DFT results

compound  space group  theory  remark  formation energy [eV per atom]  experiment
Tb6Zr3Cr4C  P63/mmc  DFT-PBE  -  0.21  -
w-boron nitride  P6_3mc, #186  PW91  -  -1.20  formation enthalpy -262 kJ/mol (w-BN (wurtzitic), 298 K, derived from measured w-BN to h-BN transformation enthalpy, differential scanning calorimetry)
GaScO3  P3m1, #156  WC  -  -2.68  -
cesium lead trifluoride  Amm2, #38  DFT (LDA)  doubtful: it includes the strain energy of another functional's geometry  -2.65  -